* LiMnTe$_2$ (space group Pc): DFT (r2SCAN) largest atom-resolved magnetic moment 4.20 μ_B, magnetization 0.00 T, absolute spin polarisation at the Fermi level 0.0 %, ferromagnetic stabilization energy relative to the lowest competing magnetic order -12 meV per magnetic atom
* NiCoAl$_2$O$_6$ (space group R3): r²SCAN+U density ρ 5.02 g/cm^3